{"compound": "CoNi3Sc2", "space_group": "P6_3/mmc, no. 194", "method": "r²SCAN", "heat of formation [eV/atom]": -0.39}
{"compound": "Cu4InLa", "space_group": "F-43m, no. 216", "method": "HSE", "computed band gap [eV]": 0.33}
{"compound": "AgLa2", "space_group": "P4/mmm, no. 123", "method": "r²SCAN", "PDOS(EF) of lanthanum 5d orbitals per eV per atom of La": 1.32, "PDOS(EF) of lanthanum 4f orbitals per eV per atom of La": 0.14, "PDOS(EF) of silver 4d orbitals per eV per atom of Ag": 0.067}
{"compound": "InPtScZn", "space_group": "F-43m, no. 216", "method": "r²SCAN", "absorption cross section per unit volume of a small sphere in water from 400 to 700 nm [μm²/μm³]": 19, "absorption cross section per unit volume of a small sphere in water from 700 to 1350 nm [μm²/μm³]": 3.3}
{"compound": "cubic Laves phase YbFe2", "space_group": "Fd-3m", "method": "r²SCAN", "G [GPa]": 34.6, "Young's modulus E [GPa]": 89.4, "Poisson coefficient": 0.29, "D_calc [g cm⁻³]": 9.48, "bulk modulus under hydrostatic loading [GPa]": 71.4, "elastic anisotropy (universal index)": 0.05}
{"compound": "NiCu3", "space_group": "Pm-3m", "method": "r²SCAN", "incompressibility [GPa]": 179}
{"compound": "RbFeRu2O8", "space_group": "C2/m", "method": "r²SCAN+U", "occupation n_4p per Rb atom": 6.0, "barycentre of the filled part of the Rb 4p band referenced to the valence band edge Ev [eV]": -10.19, "occupation n_3d per Fe atom": 5.7, "barycentre of the filled part of the Fe 3d band referenced to the valence band edge Ev [eV]": -6.57, "occupation n_4d per Ru atom": 5.4, "barycentre of the filled part of the Ru 4d band referenced to the valence band edge Ev [eV]": -6.01}
{"compound": "Y8GeSe4S3", "space_group": "R-3m", "method": "r²SCAN", "plasma energy ħω_p [eV]": 3.76, "root-mean-square Fermi velocity [×10⁵ m/s]": 5.77, "figure of merit ρ0λ [×10⁻¹⁶ Ω m²]": 21.5, "smallest intraband plasma frequency [eV]": 3.05, "ωp,max [eV]": 4.07, "best-axis ρλ [×10⁻¹⁶ Ω m²]": 18.5}
{"compound": "CrPdPtRh", "space_group": "P4mm, no. 99", "method": "r²SCAN", "fractional change in magnetic moment per fractional change in volume": 1.33, "bulk modulus under hydrostatic loading [GPa]": 210}
{"compound": "Gd3O7Sb", "space_group": "Cmcm, no. 63", "method": "r²SCAN", "rate of change of the band gap with pressure [meV/GPa]": 27.3, "computed band-gap deformation potential dE_g/d ln V [eV]": -4.48, "computed direct-gap volume deformation potential aV [eV]": -4.11, "fractional change in magnetic moment per fractional change in volume": 0.02, "bulk modulus under hydrostatic loading [GPa]": 164}
{"compound": "HfZr2NbN4", "space_group": "P2/m", "method": "r²SCAN", "atomic volume [Å^3/atom]": 11.6}
{"compound": "WNi6Zn", "space_group": "P4/mmm", "method": "r²SCAN", "imaginary part of the interband dielectric function at 0.5 eV": 21, "imaginary part of the interband dielectric function at 0.75 eV": 82, "imaginary part of the interband dielectric function at 1 eV": 64, "imaginary part of the interband dielectric function at 1.25 eV": 53, "imaginary part of the interband dielectric function at 1.5 eV": 60, "imaginary part of the interband dielectric function at 2 eV": 36}